Computed values

CaGa<sub>2</sub>Se<sub>4</sub> [P-42m]; GGA-PBEsol (remark: doubtful); relative permittivity ε<sub>r</sub> (electronic contribution, averaged over directions): 6.007; static refractive index n(0) averaged over directions: 2.451
zincblende BeS; GGA-PBEsol; relative permittivity ε<sub>r</sub> (electronic contribution, averaged over directions): 5.393; static refractive index n(0) averaged over directions: 2.322; extraordinary minus ordinary refractive index: 0.000
CaCd<sub>2</sub>ZnTe<sub>4</sub> [R3m]; GGA-PBEsol (remark: doubtful); relative permittivity ε<sub>r</sub> (electronic contribution, averaged over directions): 7.639; static refractive index n(0) averaged over directions: 2.764
Zn<sub>2</sub>SSe [I-42d]; GGA-PBEsol; relative permittivity ε<sub>r</sub> (electronic contribution, averaged over directions): 6.741; static refractive index n(0) averaged over directions: 2.596; extraordinary minus ordinary refractive index: 0.004
Si<sub>3</sub>Ge<sub>3</sub>N<sub>8</sub> [Cc]; GAM; relative permittivity ε<sub>r</sub> (electronic contribution, averaged over directions): 4.462; static refractive index n(0) averaged over directions: 2.112
Li3Tl2Br5 [C2/m]; r²SCAN; relative permittivity ε<sub>r</sub> (electronic contribution, averaged over directions): 3.686; static refractive index n(0) averaged over directions: 1.920
TaNb3Co4Ge4 [P-43m]; r²SCAN; relative permittivity ε<sub>r</sub> (electronic contribution, averaged over directions): 19.85; static refractive index n(0) averaged over directions: 4.456; extraordinary minus ordinary refractive index: 0.000
PbHg2TeSSe [P21]; GGA-PBEsol (remark: doubtful); relative permittivity ε<sub>r</sub> (electronic contribution, averaged over directions): 11.33; static refractive index n(0) averaged over directions: 3.365
SrTa<sub>2</sub>O<sub>6</sub> [C2/m]; r²SCAN; relative permittivity ε<sub>r</sub> (electronic contribution, averaged over directions): 3.613; static refractive index n(0) averaged over directions: 1.901
K<sub>4</sub>ZnSb<sub>2</sub> [R-3m]; GGA-PBEsol (remark: doubtful); relative permittivity ε<sub>r</sub> (electronic contribution, averaged over directions): 5.319; orientation-averaged phonon thermal conductivity at 300 K: 0.825 W/m-K; κ<sub>lat</sub> ⊥ c at 300 K: 0.867 W/m-K; lattice thermal conductivity κ<sub>L</sub> along c at 300 K: 0.741 W/m-K; directionally averaged lattice thermal conductivity at 300 K without isotope scattering: 0.826 W/m-K; static refractive index n(0) averaged over directions: 2.306
AgAlSnTe4 [I-4]; GGA-PBEsol (remark: doubtful); relative permittivity ε<sub>r</sub> (electronic contribution, averaged over directions): 12.53; orientation-averaged phonon thermal conductivity at 300 K: 1.916 W/m-K; κ<sub>lat</sub> ⊥ c at 300 K: 1.775 W/m-K; lattice thermal conductivity κ<sub>L</sub> along c at 300 K: 2.199 W/m-K; directionally averaged lattice thermal conductivity at 300 K without isotope scattering: 1.939 W/m-K; static refractive index n(0) averaged over directions: 3.540
CdZn<sub>3</sub>S<sub>4</sub> [Amm2]; GGA-PBEsol; relative permittivity ε<sub>r</sub> (electronic contribution, averaged over directions): 6.199; static refractive index n(0) averaged over directions: 2.490
LaScGeO<sub>5</sub> [C2/c]; GGA-PBEsol; relative permittivity ε<sub>r</sub> (electronic contribution, averaged over directions): 4.222; static refractive index n(0) averaged over directions: 2.055
MgCdZn<sub>2</sub>S<sub>4</sub> [Cm]; r2SCAN+D4; relative permittivity ε<sub>r</sub> (electronic contribution, averaged over directions): 4.986; static refractive index n(0) averaged over directions: 2.233
CdHgZn4S6 [P3m1]; GGA-PBEsol (remark: doubtful); relative permittivity ε<sub>r</sub> (electronic contribution, averaged over directions): 6.795; static refractive index n(0) averaged over directions: 2.607
MgAlInS<sub>4</sub> [P222]; r²SCAN; relative permittivity ε<sub>r</sub> (electronic contribution, averaged over directions): 4.575; static refractive index n(0) averaged over directions: 2.139
Cs<sub>2</sub>Au<sub>2</sub>HfSe<sub>3</sub>S [P1], lattice parameters set to Cs<sub>2</sub>Ag<sub>2</sub>HfSe<sub>3</sub>S values; GGA-PBEsol (remark: doubtful); relative permittivity ε<sub>r</sub> (electronic contribution, averaged over directions): 6.299; static refractive index n(0) averaged over directions: 2.510
Cs<sub>2</sub>LiGaCl<sub>6</sub> [Fm-3m], at 1 GPa; AM05; relative permittivity ε<sub>r</sub> (electronic contribution, averaged over directions): 3.257; static refractive index n(0) averaged over directions: 1.805; extraordinary minus ordinary refractive index: 0.000
Mg3Se2Te [Imm2]; PBEsol+U; relative permittivity ε<sub>r</sub> (electronic contribution, averaged over directions): 5.094; static refractive index n(0) averaged over directions: 2.257
Ca<sub>3</sub>PBr<sub>3</sub> [Pm-3m], uniaxial ε_[001] = -1.5%, ε<sub>⊥</sub> = 0; LDA (remark: doubtful); relative permittivity ε<sub>r</sub> (electronic contribution, averaged over directions): 5.586; static refractive index n(0) averaged over directions: 2.363
Be<sub>2</sub>HgZnSe<sub>4</sub> [Cm], +5.4% [100]/[010] shear strain; GGA-PBEsol (remark: doubtful); relative permittivity ε<sub>r</sub> (electronic contribution, averaged over directions): 7.897; static refractive index n(0) averaged over directions: 2.810
Rb2Po [I4/mmm]; GGA-PBEsol; relative permittivity ε<sub>r</sub> (electronic contribution, averaged over directions): 3.874; static refractive index n(0) averaged over directions: 1.968
CaSc<sub>2</sub>SnO<sub>6</sub> [R3]; HLE16; relative permittivity ε<sub>r</sub> (electronic contribution, averaged over directions): 4.019; static refractive index n(0) averaged over directions: 2.005; extraordinary minus ordinary refractive index: -0.070
NaH<sub>2</sub>N [Pmmn]; r²SCAN; relative permittivity ε<sub>r</sub> (electronic contribution, averaged over directions): 2.691; static refractive index n(0) averaged over directions: 1.640
Rb<sub>2</sub>BaMgSb<sub>2</sub> [P-4m2]; GGA-PBEsol (remark: doubtful); relative permittivity ε<sub>r</sub> (electronic contribution, averaged over directions): 7.792; static refractive index n(0) averaged over directions: 2.792
Mg2SiO4 [P-3m1], +1% biaxial strain in the (0001) plane; AM05; relative permittivity ε<sub>r</sub> (electronic contribution, averaged over directions): 2.805; static refractive index n(0) averaged over directions: 1.675; extraordinary minus ordinary refractive index: 0.021 [experimental value: unstrained Mg2SiO4 (forsterite, Pnma): size of the birefringence = 0.035 (at 589 nm); unstrained Mg2SiO4 (olivine): refractive index = 1.651 (at 589 nm, mean index)]
Cs2TeI6 [Fm-3m]; LDA; relative permittivity ε<sub>r</sub> (electronic contribution, averaged over directions): 5.353; static refractive index n(0) averaged over directions: 2.314; extraordinary minus ordinary refractive index: 0.000
HfTi<sub>2</sub>Pt<sub>4</sub>Bi<sub>4</sub> [I-42m]; GGA-PBEsol (remark: doubtful); relative permittivity ε<sub>r</sub> (electronic contribution, averaged over directions): 25.92; orientation-averaged phonon thermal conductivity at 300 K: 6.013 W/m-K; κ<sub>lat</sub> ⊥ c at 300 K: 6.094 W/m-K; lattice thermal conductivity κ<sub>L</sub> along c at 300 K: 5.852 W/m-K; directionally averaged lattice thermal conductivity at 300 K without isotope scattering: 6.058 W/m-K; static refractive index n(0) averaged over directions: 5.091
SrNb2Se6 [C2/m]; r²SCAN (remark: doubtful); relative permittivity ε<sub>r</sub> (electronic contribution, averaged over directions): 10.11; static refractive index n(0) averaged over directions: 3.179
La<sub>4</sub>N<sub>2</sub>S<sub>3</sub> [C2/c], [010] axis strained uniaxially by -3%; r2SCAN+D3(BJ)-ATM; relative permittivity ε<sub>r</sub> (electronic contribution, averaged over directions): 6.307; static refractive index n(0) averaged over directions: 2.511
Mg<sub>2</sub>CdZnTe<sub>4</sub> [P-4m2], +3% (110) biaxial strain; LDA+U (remark: doubtful); relative permittivity ε<sub>r</sub> (electronic contribution, averaged over directions): 7.186; static refractive index n(0) averaged over directions: 2.681
As<sub>2</sub>ZrO<sub>5</sub> [Cmc2<sub>1</sub>]; r2SCAN+D3(BJ); relative permittivity ε<sub>r</sub> (electronic contribution, averaged over directions): 3.955; static refractive index n(0) averaged over directions: 1.989